ferroelectric LiNbO3 in R3c, interstitial W | G0W0@r2SCAN + r2SCAN relaxation energies (remark: a lower state may be missing; spin-orbit coupling matters here, and is left out; less sure for a partly filled d or f shell; an unsure finite-size correction; the host's gap is unsure; the guest may have taken a host atom's site; not converged with the cell's size; not checked against measurements) | transition level above valence band (+6/+5): 3.37 eV
diamond cubic Si in Fd-3m, Au on Si's site next to interstitial H, net spin 1 μB at charge +1 and 2 μB at charge 0 | HISS (remark: the spin is unsure; this method missed its lab check) | transition level above valence band (+1/0): 0.30 eV | transition level below conduction band (+1/0): 1.12 eV
free-standing 2H-WS2 monolayer with an adsorbed Co atom | rev-vdW-DF2 (remark: such values missed their lab check) | transition level above valence band (+1/0): 0.30 eV | transition level below conduction band (+1/0): 1.56 eV | transition level relative to the vacuum level (+1/0): -5.62 eV | transition level above valence band (0/-1): 1.37 eV | transition level below conduction band (0/-1): 0.49 eV | transition level relative to the vacuum level (0/-1): -4.56 eV
GaP, point defect Zr_{Ga} | r2SCAN with HSE06 band edges (remark: less sure for a partly filled d or f shell; this method missed its lab check) | transition level above valence band (+1/0): 1.33 eV | transition level below conduction band (+1/0): 0.93 eV | transition level above valence band (0/-1): 1.92 eV | transition level below conduction band (0/-1): 0.34 eV
As on Te's site in free-standing monolayer 2H-MoTe2 | r2SCAN+rVV10 + SOC (remark: a carrier spreads over the cell; such values missed their lab check) | transition level above valence band (+1/0): -0.42 eV | transition level below conduction band (+1/0): 1.46 eV | transition level relative to the vacuum level (+1/0): -5.37 eV | transition level above valence band (0/-1): 0.29 eV | transition level below conduction band (0/-1): 0.74 eV | transition level relative to the vacuum level (0/-1): -4.65 eV
GaAs, point defect Zr_{Ga} | G0W0@r2SCAN + r2SCAN relaxation energies (remark: spin-orbit coupling matters here, and is left out; less sure for a partly filled d or f shell; not converged with the cell's size; not checked against measurements) | transition level above valence band (+1/0): 1.22 eV
β-Ga2O3, vanadium dopant on a Ga site, 4i Wyckoff site, 6 O neighbours, mean distance 2.00 Å | r2SCAN with HSE06 band edges (remark: less sure for a partly filled d or f shell; the host's gap may be too narrow; this method missed its lab check) | transition level above valence band (+2/+1): 1.43 eV | transition level below conduction band (+2/+1): 2.76 eV | transition level above valence band (+1/0): 2.71 eV | transition level below conduction band (+1/0): 1.48 eV
cubic CaF2, (V_{F} + V_{Ca}) complex, lowest formation energy configuration for each q | DD-r2SCAN (remark: not checked against measurements) | transition level above valence band (-1/-2): 11.3 eV | pressure coefficient of the transition level's height above the valence band (-1/-2): 50 meV/GPa | pressure coefficient of the transition level's depth below the conduction band (-1/-2): 21 meV/GPa
sinoite (Si2ON2), point defect C_{Si} | r2SCAN with HSE06 band edges (remark: an unsure finite-size correction; the host's gap may be too narrow; the carriers probably lie mostly on the host's atoms) | transition level above valence band (0/-2): 5.24 eV | transition level below conduction band (0/-2): 1.38 eV
YAl3N4 in Cm, Mn on Y's site, an ordered alloy | DD-RSH-CAM (remark: less sure for a partly filled d or f shell; this method missed its lab check) | transition level above valence band (+1/0): 1.16 eV | transition level below conduction band (+1/0): 3.11 eV | transition level above valence band (0/-1): 2.13 eV | transition level below conduction band (0/-1): 2.14 eV
an adatom of Ti on free-standing monolayer PdSe2 (pentagonal) | r2SCAN+rVV10 + SOC (remark: such values missed their lab check) | transition level above valence band (+1/0): 0.08 eV | transition level below conduction band (+1/0): 1.53 eV | transition level relative to the vacuum level (+1/0): -5.53 eV | transition level above valence band (0/-1): 1.29 eV | transition level below conduction band (0/-1): 0.32 eV | transition level relative to the vacuum level (0/-1): -4.32 eV
3C-SiC in F-43m, Fe on C's site | r2SCAN with HSE06 band edges (remark: less sure for a partly filled d or f shell; an unsure finite-size correction; this method missed its lab check) | transition level above valence band (+3/+2): 0.40 eV | transition level below conduction band (+3/+2): 1.83 eV
vanadium on Mo's site beside O on S's site in free-standing monolayer 2H-MoS2 | r2SCAN+rVV10 + SOC (remark: such values missed their lab check) | transition level above valence band (+1/0): -0.26 eV | transition level below conduction band (+1/0): 1.99 eV | transition level relative to the vacuum level (+1/0): -6.38 eV | transition level above valence band (0/-1): 0.67 eV | transition level below conduction band (0/-1): 1.06 eV | transition level relative to the vacuum level (0/-1): -5.45 eV
alpha-quartz SiO2 in P3221, interstitial Cu, net spin 1 μB at charge +2 and 0 μB at charge +1, in a metastable form at charge +1 | HISS (remark: this method missed its lab check) | transition level above valence band (+2/+1): 1.97 eV | transition level below conduction band (+2/+1): 7.01 eV
alpha-Si3N4 in No. 159, point defect Sn_{Si}, 6c site, 4-fold coordinated by nitrogen, average site–N distance 1.74 Å | r2SCAN with HSE06 band edges (remark: the host's gap may be too narrow) | transition level above valence band (0/-2): 4.50 eV | transition level below conduction band (0/-2): 1.64 eV
vacancy of S in free-standing monolayer PdS2 (pentagonal) | dielectric-dependent range-separated hybrid r2SCAN (remark: such values missed their lab check) | transition level above valence band (+1/0): 0.15 eV | transition level below conduction band (+1/0): 2.61 eV | transition level relative to the vacuum level (+1/0): -6.38 eV | transition level above valence band (0/-1): 2.32 eV | transition level below conduction band (0/-1): 0.43 eV | transition level relative to the vacuum level (0/-1): -4.21 eV
GaSb, point defect As_{i} | DD-RSH-CAM (remark: an unsure finite-size correction; a lower state may be missing; spin-orbit coupling matters here, and is left out; a charge may not be stable; this method missed its lab check) | transition level above valence band (+1/0): 0.45 eV | transition level below conduction band (+1/0): 0.56 eV | transition level above valence band (0/-1): 0.49 eV | transition level below conduction band (0/-1): 0.52 eV
α-Al2O3, (N_{O} + F_{O}) complex, lowest formation energy configuration for each q | r2SCAN (remark: its two charges lie on unlike sites or axes; not checked against measurements) | transition level above valence band (+1/0): 1.65 eV | pressure coefficient of the transition level's height above the valence band (+1/0): 0 meV/GPa | pressure coefficient of the transition level's depth below the conduction band (+1/0): 50 meV/GPa
cubic diamond (C), point defect V_{C}, lowest formation energy configuration for each q | DD-r2SCAN (remark: the spin is unsure) | transition level above valence band (0/-1): 2.38 eV | pressure coefficient of the transition level's height above the valence band (0/-1): -2 meV/GPa | pressure coefficient of the transition level's depth below the conduction band (0/-1): 7 meV/GPa
m-HfO2, point defect Ti_{i}, spin magnetic moments of 1 and 0 μB in charge states +3 and +2, respectively | HSE06 (remark: the spin is unsure) | transition level above valence band (+3/+2): 3.20 eV | transition level below conduction band (+3/+2): 2.52 eV
GaN, point defect Mo_{Ga}, spin magnetic moments of 0 and 1 μB in charge states +3 and +2, respectively | r2SCAN (remark: this method missed its lab check) | transition level above valence band (+3/+2): 0.46 eV | transition level below conduction band (+3/+2): 1.90 eV
Cu2O in No. 224, point defect Al_{Cu} | r2SCAN with HSE06 band edges (remark: spin-orbit coupling matters here, and is left out) | transition level above valence band (+2/+1): 0.49 eV | transition level below conduction band (+2/+1): 1.54 eV | transition level above valence band (+1/0): 1.21 eV | transition level below conduction band (+1/0): 0.83 eV
A-La2O3, point defect Ti_{La}, lowest formation energy configuration for each q | DD-r2SCAN (remark: not checked against measurements) | transition level above valence band (+1/0): 4.41 eV | pressure coefficient of the transition level's height above the valence band (+1/0): -19 meV/GPa | pressure coefficient of the transition level's depth below the conduction band (+1/0): 22 meV/GPa
MgO, point defect N_{i} | DD-RSH-CAM (remark: a lower state may be missing; the guest may have taken a host atom's site; the host's gap may be too wide; this method missed its lab check) | transition level above valence band (-1/-3): 7.67 eV | transition level below conduction band (-1/-3): 0.85 eV